First-principles data

| formula | space group | method | energy of mixing from GaAlP2 and GaAlN2 in the P-4m2 structure [meV/atom] |
|---|---|---|---|
| tetragonal Al4Ga4P3N5 | I-42m, No. 121 | LDA | 200.6 |